Ru₇Cu (Fm3̄m) by GFN1-xTB (tight binding) → polycrystalline longitudinal sound velocity 5.400 km/s, transverse acoustic velocity v_T in polycrystalline form 3.071 km/s, Debye characteristic temperature from elastic data 420.6 K
Al₃BAs₂P₂ (Fmm2) by PET-OMat-S (machine-learned potential) → polycrystalline longitudinal sound velocity 7.056 km/s, transverse acoustic velocity v_T in polycrystalline form 4.127 km/s, Debye characteristic temperature from elastic data 506.2 K